Calculated properties

We ran harmonic transition-state theory on r²SCAN+rVV10//rev-vdW-DF2 on the reaction cyclo[CH2CH2CH2CHCHCH]* → chd* + H* on Mo/Si-terminated tetragonal MoSi2(110) (chd: 1,3-cyclohexadiene) (remark: the same calculation in rev-vdW-DF2 missed its lab check on barriers) and found that its log10 of the forward rate constant in s⁻¹ (200 °C) is 9.1, its log10 of the forward rate constant in s⁻¹ (300 °C) is 9.7, its log10 of the forward rate constant in s⁻¹ (400 °C) is 10.2 and its log10 of the backward rate constant in s⁻¹ (300 °C, per site at unit coverages) is 8.0. We ran harmonic transition-state theory on RPBE//rev-vdW-DF2 on the elementary step SiH2Cl2(ads) → SiH2Cl(ads) + Cl(ads) on PF3-precovered (2.9 nm⁻²) δ-Ni2Si(100) with Ni termination, indexed in the b < a < c setting (1.05 nm² cell) (remark: the layer rearranges into a higher form than its reference, and a lower one may exist; it may split as it lands; the barrier may be too low, as DFT didn't follow the whole path) and found that its log10 of the forward rate constant in s⁻¹ (200 °C) is 5.6, its log10 of the forward rate constant in s⁻¹ (300 °C) is 6.9 and its log10 of the forward rate constant in s⁻¹ (400 °C) is 7.8. When adsorbed HCl splitting into Cl* and H* on the Al/Rh-terminated RhAl (110) facet precovered with 7.9 P per nm² (1.01 nm² cell) is calculated with harmonic transition-state theory on r²SCAN+rVV10//rev-vdW-DF2 (remark: the same calculation in rev-vdW-DF2 missed its lab check on clean surfaces' barriers; the layer has a lower arrangement that the search missed; the surface itself rearranges; the search may have missed a lower arrangement of the layer), the log10 of the forward rate constant in s⁻¹ (200 °C) is 12.0, the log10 of the forward rate constant in s⁻¹ (300 °C) is 11.9, the log10 of the forward rate constant in s⁻¹ (400 °C) is 11.9 and the log10 of the reaction probability per collision from the gas (300 °C) is -0.1. When the reaction Mo(CH2CHCH2)Cp(CO)2* → Mo(CH2CHCH2)Cp(CO)* + CO* on Mo(111) is calculated with harmonic transition-state theory on r²SCAN+rVV10//rev-vdW-DF2 (remark: the same calculation in rev-vdW-DF2 missed its lab check on barriers), the log10 of the forward rate constant in s⁻¹ (200 °C) is 9.0, the log10 of the forward rate constant in s⁻¹ (300 °C) is 9.7, the log10 of the forward rate constant in s⁻¹ (400 °C) is 10.3 and the log10 of the reaction probability per collision from the gas (300 °C) is 0.0. We ran harmonic transition-state theory on RPBE//rev-vdW-DF2 on the reaction Zr(C2H4)I3* → ZrI3* + C2H4* on Al-terminated D0₂₃-ZrAl3(110) (remark: no saddle was found on the path) and found that its log10 of the forward rate constant in s⁻¹ (200 °C) is 8.7, its log10 of the forward rate constant in s⁻¹ (300 °C) is 9.6, its log10 of the forward rate constant in s⁻¹ (400 °C) is 10.3 and its log10 of the backward rate constant in s⁻¹ (300 °C, per site at unit coverages) is 9.6. When AlHI(ads) → AlH(ads) + I(ads) on Al-terminated Ni2Al3(10-11) is calculated with harmonic transition-state theory on r²SCAN+rVV10//rev-vdW-DF2 (remark: the same calculation in rev-vdW-DF2 missed its lab check on barriers; the saddle has no imaginary mode on a rigid slab), the log10 of the forward rate constant in s⁻¹ (200 °C) is 9.6, the log10 of the forward rate constant in s⁻¹ (300 °C) is 10.1, the log10 of the forward rate constant in s⁻¹ (400 °C) is 10.4 and the log10 of the backward rate constant in s⁻¹ (300 °C, per site at unit coverages) is 5.3. We ran harmonic transition-state theory on RPBE//rev-vdW-DF2 on the loss of one Cl atom from adsorbed RuCl4 to the Ru(0001) surface, leaving RuCl3* and Cl*, at a chlorine precoverage of 5.9 atoms per nm² (1.02 nm² cell) (remark: an adsorbed state may be short-lived; the barrier may be too high, as the path starts above the reactants' lowest state; only an estimate, as no saddle converged; may be too fast, as any rise to the separated fragments isn't counted) and found that its log10 of the forward rate constant in s⁻¹ (200 °C) is 5.1, its log10 of the forward rate constant in s⁻¹ (300 °C) is 6.5 and its log10 of the forward rate constant in s⁻¹ (400 °C) is 7.4. We ran harmonic transition-state theory on r²SCAN+rVV10//rev-vdW-DF2 on the elementary step C2H2* → CHC* + H* over Al/Ir-terminated IrAl(110) with 15.6 Al adatoms per nm² (1.02 nm² cell) (remark: the same calculation in rev-vdW-DF2 missed its lab check on clean surfaces' barriers) and found that its log10 of the forward rate constant in s⁻¹ (200 °C) is -4.6, its log10 of the forward rate constant in s⁻¹ (300 °C) is -1.5, its log10 of the forward rate constant in s⁻¹ (400 °C) is 0.7, its log10 of the backward rate constant in s⁻¹ (300 °C, per site at unit coverages) is 5.1 and its log10 of the reaction probability per collision from the gas (300 °C) is 0.0. When the reaction Co(acac)3* → Co(CH3C(O)CHC(CH2)O)(acac)2* + H* on Si-terminated CoSi2(111) precovered with 2.0 N(CH3)2 per nm² (1.49 nm² cell, acac: acetylacetonate) is calculated with harmonic transition-state theory on RPBE//rev-vdW-DF2 (remark: may be too fast, as any rise to the separated fragments isn't counted; the reactant is unbound in this method, so this means little), the log10 of the forward rate constant in s⁻¹ (200 °C) is -17.2, the log10 of the forward rate constant in s⁻¹ (300 °C) is -12.2 and the log10 of the forward rate constant in s⁻¹ (400 °C) is -8.8. We ran harmonic transition-state theory on rev-vdW-DF2 on the reaction NiCp(NO)* → Ni(cyclo[CCHCHCHCH])(NO)* + H* on Ni/Si-terminated NiSi(111) precovered with 2.6 H per nm² (1.16 nm² cell) (remark: this method missed its lab check on clean surfaces' barriers; the layer rearranges into a higher form than its reference, and a lower one may exist; may be too fast, as any rise to the separated fragments isn't counted) and found that its log10 of the forward rate constant in s⁻¹ (200 °C) is -1.6, its log10 of the forward rate constant in s⁻¹ (300 °C) is 1.0, its log10 of the forward rate constant in s⁻¹ (400 °C) is 2.8 and its log10 of the reaction probability per collision from the gas (300 °C, if the layer doesn't block it) is 0.0. When the reaction TiCpCl3* + SiH3* → TiCpCl2* + SiH3Cl* on Si-terminated C49-TiSi2(021) (axes a < c < b) is calculated with harmonic transition-state theory on rev-vdW-DF2 (remark: this method missed its lab check on barriers; an adsorbed state has a lower form, perhaps behind a barrier; a lower minimum lies just before the saddle; only an estimate, as no saddle converged), the log10 of the forward rate constant in s⁻¹ (200 °C, per site at unit coverages) is -0.7, the log10 of the forward rate constant in s⁻¹ (300 °C, per site at unit coverages) is 1.7 and the log10 of the forward rate constant in s⁻¹ (400 °C, per site at unit coverages) is 3.4. When the dissociation step *CCHCHCHC → *CHCHCHC + *C on the (100) facet of Rh is calculated with harmonic transition-state theory on r²SCAN+rVV10//rev-vdW-DF2 (remark: the same calculation in rev-vdW-DF2 missed its lab check on barriers), the log10 of the forward rate constant in s⁻¹ (200 °C) is -1.1, the log10 of the forward rate constant in s⁻¹ (300 °C) is 1.4, the log10 of the forward rate constant in s⁻¹ (400 °C) is 3.2 and the log10 of the backward rate constant in s⁻¹ (300 °C, per site at unit coverages) is -2.6. We ran harmonic transition-state theory on r²SCAN+rVV10//rev-vdW-DF2 on the cleavage of CH2CC* into CHCC* and H* on Al/Cu-terminated η2-CuAl(001) (setting with b shortest and a longest) (remark: the same calculation in rev-vdW-DF2 missed its lab check on barriers) and found that its log10 of the forward rate constant in s⁻¹ (200 °C) is 0.6, its log10 of the forward rate constant in s⁻¹ (300 °C) is 2.8, its log10 of the forward rate constant in s⁻¹ (400 °C) is 4.4 and its log10 of the backward rate constant in s⁻¹ (300 °C, per site at unit coverages) is 7.0. We ran harmonic transition-state theory on RPBE//rev-vdW-DF2 on the reaction Cu(hfac)(vtms)* → Cu(hfac)* + vtms* on Al-terminated θ-CuAl2(001) precovered with 13.7 H per nm² (1.83 nm² cell, hfac: hexafluoroacetylacetonate, vtms: vinyltrimethylsilane, SiC5H12) (remark: the surface itself rearranges; the layer rearranges into a higher form than its reference, and a lower one may exist; it may split as it lands; the barrier may be far too high, as the path may not begin at the reactant's lowest pose; the saddle has no imaginary mode on a rigid slab; may include a further rebuilding of the surface; may be too fast, as any rise to the separated fragments isn't counted; further bonds break past the saddle) and found that its log10 of the forward rate constant in s⁻¹ (200 °C) is -7.5, its log10 of the forward rate constant in s⁻¹ (300 °C) is -4.0 and its log10 of the forward rate constant in s⁻¹ (400 °C) is -1.5. When CH3OH(a) → CH3(a) + OH(a) at the Si-terminated Mo5Si3(110) surface is calculated with harmonic transition-state theory on optB88-vdW//rev-vdW-DF2 (remark: the same calculation in rev-vdW-DF2 missed its lab check on barriers; a structure isn't fully relaxed), the log10 of the forward rate constant in s⁻¹ (200 °C) is 5.7, the log10 of the forward rate constant in s⁻¹ (300 °C) is 7.1, the log10 of the forward rate constant in s⁻¹ (400 °C) is 8.2, the log10 of the backward rate constant in s⁻¹ (300 °C, per site at unit coverages) is -5.7 and the log10 of the reaction probability per collision from the gas (300 °C) is -4.2. We ran harmonic transition-state theory on rev-vdW-DF2 on the reaction CH3* → CH2* + H* on Si-terminated NiSi2(111) precovered with 5.2 CH3 per nm² (1.15 nm² cell) (remark: this method missed its lab check on clean surfaces' barriers) and found that its log10 of the forward rate constant in s⁻¹ (200 °C) is -3.4, its log10 of the forward rate constant in s⁻¹ (300 °C) is -0.6, its log10 of the forward rate constant in s⁻¹ (400 °C) is 1.3 and its log10 of the backward rate constant in s⁻¹ (300 °C, per site at unit coverages) is 6.3. We ran harmonic transition-state theory on RPBE//rev-vdW-DF2 on the reaction HfH(cyclo[CCHCHCHCH])Cp(NH)Cl* → HfH(cyclo[CCHCHCHCH])(NH)Cl* + (Cp)* on Hf/N-terminated HfN(100) and found that its log10 of the forward rate constant in s⁻¹ (200 °C) is -4.6, its log10 of the forward rate constant in s⁻¹ (300 °C) is -1.5, its log10 of the forward rate constant in s⁻¹ (400 °C) is 0.7 and its log10 of the backward rate constant in s⁻¹ (300 °C, per site at unit coverages) is 0.4. When the elementary step TiF4* + SiCl3* → TiF3* + SiCl3F* on Si/Ti-terminated Ti5Si3(0001) is calculated with harmonic transition-state theory on optB88-vdW//rev-vdW-DF2 (remark: the same calculation in rev-vdW-DF2 missed its lab check on barriers; the program warned about an electronic state; the barrier may be too low, as DFT didn't follow the whole path; a much lower path may exist), the log10 of the forward rate constant in s⁻¹ (200 °C, per site at unit coverages) is -3.4, the log10 of the forward rate constant in s⁻¹ (300 °C, per site at unit coverages) is -0.5, the log10 of the forward rate constant in s⁻¹ (400 °C, per site at unit coverages) is 1.5 and the log10 of the backward rate constant in s⁻¹ (300 °C, per site at unit coverages) is 3.6. When the dissociation of adsorbed SiH3Cl into adsorbed SiH2Cl and adsorbed H on the Si-terminated (011) surface of IrSi (b < a < c setting) precovered with 10.2 F per nm² (1.57 nm² cell) is calculated with harmonic transition-state theory on optB88-vdW//rev-vdW-DF2 (remark: the same calculation in rev-vdW-DF2 missed its lab check on clean surfaces' barriers; the surface itself rearranges; the layer rearranges into a lower form than its reference; an adsorbed state may be short-lived; it may split as it lands; the layer has a lower arrangement that the search missed; the saddle has no imaginary mode on a rigid slab; counts from the reactant's rearranged layer; the top may be too high, as its layer is in a higher form than the reactant's; the search may have missed a lower arrangement of the layer; may include a further rebuilding of the surface; DFT didn't follow the whole path; may be too fast, as any rise to the separated fragments isn't counted), the log10 of the forward rate constant in s⁻¹ (200 °C) is 6.5, the log10 of the forward rate constant in s⁻¹ (300 °C) is 7.4 and the log10 of the forward rate constant in s⁻¹ (400 °C) is 8.1. We ran harmonic transition-state theory on r²SCAN+rVV10//rev-vdW-DF2 on the reaction Al(N(CH3)2)3* → Al(N(CH3)2)2* + N(CH3)2* on Al/Ni-terminated NiAl(110) precovered with 2.4 Me-amd per nm² (1.64 nm² cell, Me-amd: N,N'-dimethylacetamidinate) (remark: the same calculation in rev-vdW-DF2 missed its lab check on clean surfaces' barriers; the saddle has no imaginary mode on a rigid slab; may be too fast, as any rise to the separated fragments isn't counted) and found that its log10 of the forward rate constant in s⁻¹ (200 °C) is 3.6, its log10 of the forward rate constant in s⁻¹ (300 °C) is 5.2 and its log10 of the forward rate constant in s⁻¹ (400 °C) is 6.4. When the surface reaction RhF6* → RhF5* + F* over MnP-structured RhSi(011), Si-terminated, axes b < a < c, with a preadsorbed Cl density of 7.6 per nm² (1.58 nm² cell) is calculated with harmonic transition-state theory on r²SCAN+rVV10//rev-vdW-DF2 (remark: the same calculation in rev-vdW-DF2 missed its lab check on clean surfaces' barriers; the layer rearranges into a higher form than its reference, and a lower one may exist; an adsorbed state may be short-lived; it may split as it lands; may be too fast, as any rise to the separated fragments isn't counted), the log10 of the forward rate constant in s⁻¹ (200 °C) is 10.8, the log10 of the forward rate constant in s⁻¹ (300 °C) is 11.1 and the log10 of the forward rate constant in s⁻¹ (400 °C) is 11.4. We ran harmonic transition-state theory on rev-vdW-DF2 on Ir(hfac)(CO)2* → Ir(CF3C(O)CC(CF3)O)(CO)2* + H* on Ir(111) at 4.3 C2H5 per nm² precoverage (1.61 nm² cell, hfac: hexafluoroacetylacetonate) (remark: this method missed its lab check on clean surfaces' barriers; the barrier may be too high, as the path starts above the reactants' lowest state; may be too fast, as any rise to the separated fragments isn't counted) and found that its log10 of the forward rate constant in s⁻¹ (200 °C) is -1.8, its log10 of the forward rate constant in s⁻¹ (300 °C) is 0.8 and its log10 of the forward rate constant in s⁻¹ (400 °C) is 2.6. When the dissociation of Al(CH3CH(CH2)CH3)F* into AlF* and CH3CH(CH2)CH3* on Al/Ru-terminated RuAl(110) is calculated with harmonic transition-state theory on r²SCAN+rVV10//rev-vdW-DF2 (remark: the same calculation in rev-vdW-DF2 missed its lab check on barriers; the slab's lower magnetic state isn't used), the log10 of the forward rate constant in s⁻¹ (200 °C) is 11.9, the log10 of the forward rate constant in s⁻¹ (300 °C) is 12.1, the log10 of the forward rate constant in s⁻¹ (400 °C) is 12.2 and the log10 of the backward rate constant in s⁻¹ (300 °C, per site at unit coverages) is 7.7. When the reaction Ta((CH3)3CN)(HN(CH3)2)N* → Ta((CH3)3CN)N* + HN(CH3)2* on N-terminated ε-TaN(10-11) is calculated with harmonic transition-state theory on RPBE//rev-vdW-DF2 (remark: the barrier may be far too high, as the path may not begin at the reactant's lowest pose; the saddle is mainly another motion than the bond's breaking), the log10 of the forward rate constant in s⁻¹ (200 °C) is 0.9, the log10 of the forward rate constant in s⁻¹ (300 °C) is 3.1, the log10 of the forward rate constant in s⁻¹ (400 °C) is 4.7 and the log10 of the backward rate constant in s⁻¹ (300 °C, per site at unit coverages) is 2.8.